DFT results

With TASK, we obtain for Hf on In's site near the interface of amorphous HfO2 on amorphous In2O3 (3.0 Å into the amorphous In2O3 from interface 1) (remark: one site in one model; the glass itself may hold the carrier; includes a wider rearrangement of the stack; the same calculation in HSE06 missed its lab check) a transition level above valence band of amorphous In2O3 (+3/+1) of 0.18 eV.